Calculated properties

Calculations on Sr2CeSnO6 in P21/c, #14 with DFT-HSE06 yield a theoretical least direct gap of 4.28 eV, a theoretical band gap with spin-orbit coupling of 4.17 eV and a theoretical least direct gap with spin-orbit coupling of 4.17 eV. With DFT-HSE06, we obtain for NaBiGeS3 in P21/m, #11 a theoretical least direct gap of 1.88 eV, a theoretical band gap with spin-orbit coupling of 1.28 eV and a theoretical least direct gap with spin-orbit coupling of 1.57 eV. With DFT-HSE06, we obtain for ZrSe2Cl12 in Fdd2, #43 a theoretical least direct gap of 4.12 eV and a theoretical band gap with spin-orbit coupling of 4.02 eV. Calculations on ordered Hg0.5Zn0.5I in Cmme, #67 with DFT-HSE06 yield a theoretical least direct gap of 2.57 eV, a theoretical band gap with spin-orbit coupling of 2.44 eV and a theoretical least direct gap with spin-orbit coupling of 2.44 eV. Calculations on La2FeGaO6 in P21/c, #14 with DFT-HSE06 yield a theoretical least direct gap of 3.44 eV. Calculations on SrCaFe2O5 in Pna21, #33 with DFT-HSE06 yield a theoretical least direct gap of 3.33 eV. Calculations on Tl2Ca3I8 in C2/m, #12 with r2SCAN+rVV10 yield a theoretical least direct gap of 3.89 eV and a theoretical band gap with spin-orbit coupling of 3.30 eV. With DFT-HSE06, we obtain for RbSr2LaBr8 in P2/m, #10 a theoretical least direct gap of 5.20 eV, a theoretical band gap with spin-orbit coupling of 5.11 eV and a theoretical least direct gap with spin-orbit coupling of 5.14 eV. With DFT-r2SCAN, we obtain for Ca7CoN6 in Pbcn, #60 a theoretical least direct gap of 0.67 eV. With DFT-r2SCAN, we obtain for Na3In3TcO8 in R-3m a theoretical least direct gap of 1.80 eV. Calculations on NiMnNp2S5 in Cmc21, #36 with DFT-HSE06 yield a theoretical least direct gap of 1.23 eV. With DFT-HSE06, we obtain for Cs2CeI6 in Fm-3m a theoretical least direct gap of 1.84 eV, a theoretical band gap with spin-orbit coupling of 1.52 eV and a theoretical least direct gap with spin-orbit coupling of 1.70 eV. With DFT-r2SCAN, we obtain for Ag3Cl2F in I4/mmm, #139 a theoretical least direct gap of 2.47 eV. Calculations on Rb3Na2PbF9 in P-3m1, #164 with DFT-HSE06 yield a theoretical least direct gap of 3.43 eV, a theoretical band gap with spin-orbit coupling of 3.44 eV and a theoretical least direct gap with spin-orbit coupling of 3.44 eV. Calculations on RbSrYCl6 in P-31c, #163 with DFT-HSE06 yield a theoretical least direct gap of 6.87 eV and a theoretical band gap with spin-orbit coupling of 6.83 eV. With DFT-HSE06, we obtain for Rb3CrH6 in Fm-3m, #225 a theoretical least direct gap of 4.85 eV.